Calculated properties

| Compound | Symmetry | Case | Method | Remark | ΔE_sub [eV] |
|---|---|---|---|---|---|
| antiperovskite Ba3SnO | Pm-3m | Br substituting for O, 1 in 8 | r²SCAN+rVV10 | doubtful: it includes the strain energy of another functional's geometry | 3.48 |
| fluorite-type nickel disilicide | - | point defect Cu_{Si}, 1 out of 32 | HSE06 | - | -0.78 |
| NiCu2Al2 | R3m | point defect Ga_{Al} (next to 6 Al and 6 Cu), 1 out of 14 | r2SCAN | - | 0.22 |
| N5S5Cl | C2/c | point defect Se_{Cl}, 1 out of 4 | HSE06+D3(BJ) | doubtful: it includes the strain energy of another functional's geometry | 2.56 |
| MgHg3Zn2Te6 | P3m1 | point defect Al_{Hg} (site 1 of 3), 1 out of 9 | PBEsol | doubtful | -0.04 |
| Fe4Al3B2 | P4/mmm | point defect Pt_{Fe} (14-fold site), 1 out of 16 | PBEsol | - | -0.04 |
| Ti3Nb2C2N3 | I4/mmm | point defect B_{N} (next to 2 Nb and 4 Ti), 1 out of 15 | PBEsol | - | 1.86 |
| RbAlPH | P63mc | Sn substituting for P, 1 in 18 | HSE06 | - | 2.64 |
| MoAl12 | Im-3 | point defect Nb_{Mo}, 1 out of 4 | r2SCAN | doubtful | 0.53 |
| Mn3Rh2Se8 | C2/m | Ru substituting for Rh, 1 in 4 | r2SCAN | not the ground state; doubtful | 0.71 |
| Ti2PS2 | R-3m | vanadium incorporated on the Ti sublattice, 1 out of 14 | HSE06+D3(BJ) | doubtful: it includes the strain energy of another functional's geometry | 0.91 |
| Ba4PbSeI2 | P2/m | S substituting for I (site 1 of 2), 1 in 8 | r²SCAN+rVV10 | - | -0.27 |